{"compound": "monolayer of MoS2, then modified (S replaced by O: 2.9 per nm²)", "system": "recoil ejection of Mo from the surface, kick along the outward normal to the Mo atom, which has 4 Mo-S and 2 Mo-O bonds to the surface and lies 1.66 Å below the highest atom, 1.40 nm² cell at 0 K, one trajectory after a recoil of 19.8 eV", "method": "r2SCAN molecular dynamics", "magnetic moment within the Mo's atomic spheres (at 8.64 fs) [μB]": 0.00, "magnetic moment within the Mo's atomic spheres (at 18.78 fs) [μB]": 1.33, "magnetic moment within the Mo's atomic spheres (at 28.39 fs) [μB]": 2.40, "magnetic moment within the Mo's atomic spheres (at 40.42 fs) [μB]": 2.93, "magnetic moment within the Mo's atomic spheres (at 53.16 fs) [μB]": 3.18, "magnetic moment within the Mo's atomic spheres (at 64.91 fs) [μB]": 3.38}